Task: estimate the r2SCAN result for ScRuGa₂ (P2₁/m).
Answer: C46 6.6 GPa

Task: estimate the r2SCAN result for Y₂Rh₂Al₃ (C2/m).
Answer: C11 131 GPa, C12 89.1 GPa, C13 64.4 GPa, C22 179 GPa, C23 91.6 GPa and C33 179 GPa

Q: What does r2SCAN+rVV10 give for Cu₂MgGeTe₄ (I4̄2m)?
A: The C11 is 71.1 GPa, the C12 is 44.8 GPa, the C13 is 43.3 GPa, the C33 is 68.7 GPa, the C44 is 28.8 GPa and the C66 is 30.7 GPa.

Task: estimate the r2SCAN+rVV10 result for monoclinic MoTe₂.
Answer: C46 -1.5 GPa

Q: What does r2SCAN give for HfAl₂Ge (I4/mmm)?
A: The C11 is 210 GPa, the C12 is 115 GPa, the C13 is 52.8 GPa, the C33 is 209 GPa, the C44 is 61.9 GPa and the C66 is 128 GPa.

Q: What does r2SCAN+U give for YBi₂NiO₆ (R3)?
A: The C15 is 0.5 GPa.

Task: estimate the r2SCAN result for Ca2PtGeSi2 (Fmmm).
Answer: C11 199 GPa, C12 29.3 GPa, C13 70.5 GPa, C22 93.4 GPa, C23 29.1 GPa and C33 206 GPa

Task: estimate the r2SCAN result for TiW₃P₄ (Pm).
Answer: C11 287 GPa, C12 91.2 GPa, C13 180 GPa, C22 262 GPa, C23 143 GPa and C33 394 GPa

Q: What does r2SCAN give for Ta₁₄WIr (Cmmm)?
A: The C44 is 71.7 GPa, the C55 is 78.4 GPa and the C66 is 65.6 GPa.

Q: What does r2SCAN give for La₂Bi₂O₇ (P2₁)?
A: The C46 is 5.1 GPa.

Task: estimate the r2SCAN+rVV10 result for C8H7KO2Se (P21/c).
Answer: C11 35.8 GPa, C12 8.4 GPa, C13 8.7 GPa, C22 20.6 GPa, C23 9.2 GPa and C33 20.4 GPa

Q: What does r2SCAN give for La₃Zn₂In₄ (C2/m)?
A: The C44 is 41.1 GPa, the C55 is 21.3 GPa, the C66 is 50.9 GPa, the C15 is -5.3 GPa, the C25 is 0.3 GPa and the C35 is -18.0 GPa.

Task: estimate the r2SCAN result for Ba₃Cu₂Ga₃ (C2/m).
Answer: C44 14.4 GPa, C55 7.1 GPa, C66 24.5 GPa, C15 -0.2 GPa, C25 -0.6 GPa and C35 -0.5 GPa

Q: What does r2SCAN+rVV10 give for BaAgBiSe₃ (P2₁/m)?
A: The C11 is 48.9 GPa, the C12 is 33.4 GPa, the C13 is 28.6 GPa, the C22 is 88.9 GPa, the C23 is 27.6 GPa and the C33 is 81.1 GPa.

Q: What does r2SCAN give for BeAs₂ (C2/c)?
A: The C44 is 70.2 GPa, the C55 is 70.1 GPa, the C66 is 71.1 GPa, the C15 is 0.1 GPa, the C25 is -0.1 GPa and the C35 is -0.1 GPa.

Q: What does r2SCAN give for La2Co2Ge2C (C2/m)?
A: The C11 is 189 GPa, the C12 is 31.1 GPa, the C13 is 43.6 GPa, the C22 is 191 GPa, the C23 is 80.0 GPa and the C33 is 138 GPa.

Task: estimate the r2SCAN+rVV10 result for Ba₆Bi₂AsP (P2₁/c).
Answer: C44 14.1 GPa, C55 10.2 GPa, C66 15.2 GPa, C15 -0.1 GPa, C25 -0.4 GPa and C35 0.4 GPa

Q: What does r2SCAN give for KCuPO₄ (Cmce)?
A: The C44 is 18.2 GPa, the C55 is 14.3 GPa and the C66 is 32.7 GPa.

Q: What does r2SCAN give for ScZr₂As (Cmcm)?
A: The C44 is 51.6 GPa, the C55 is 89.9 GPa and the C66 is 47.4 GPa.

Q: What does r2SCAN give for Hf2BBi (P63/mmc)?
A: The C11 is 194 GPa, the C12 is 89.3 GPa, the C13 is 73.9 GPa, the C33 is 199 GPa and the C44 is 69.4 GPa.

Task: estimate the r2SCAN result for Ti3Fe2Pd (P4/mmm).
Answer: C11 218 GPa, C12 90.4 GPa, C13 104 GPa, C33 234 GPa, C44 57.5 GPa and C66 56.4 GPa

Q: What does r2SCAN give for LaAuGa₂ (Cmcm)?
A: The C11 is 135 GPa, the C12 is 67.8 GPa, the C13 is 42.4 GPa, the C22 is 133 GPa, the C23 is 76.5 GPa and the C33 is 154 GPa.

Task: estimate the r2SCAN+rVV10 result for Th(SO4)(TeO3) (P21/c).
Answer: C46 -8.1 GPa

Task: estimate the r2SCAN+U result for CoAu2F8 (P21/c).
Answer: C44 16.8 GPa, C55 31.5 GPa, C66 8.5 GPa, C15 -3.4 GPa, C25 -1.5 GPa and C35 9.7 GPa